Simulation summary

r2SCAN gives HfMgBi2O6 in P21/c (temperature: 300 K) a κL along a of 2.0 W m⁻¹ K⁻¹, a lattice thermal conductivity along the b axis of 1.8 W m⁻¹ K⁻¹ and a κL,c of 1.9 W m⁻¹ K⁻¹.